DFT results

## MgZnMoO4 (space group Imma)
r2SCAN+U results
remark: has imaginary modes; without LO-TO splitting
top zone-centre optical mode: 694 cm-1

## potassium closo-hexaborate (space group #225)
r2SCAN results
remark: without LO-TO splitting
top zone-centre optical mode: 2582 cm-1

## MnO₆SbZn₂ (space group #1)
r2SCAN+U results
remark: without LO-TO splitting
top zone-centre optical mode: 708 cm-1

## AgCu₂MnS₄ (space group #121)
r2SCAN results
remark: without LO-TO splitting
top zone-centre optical mode: 357 cm-1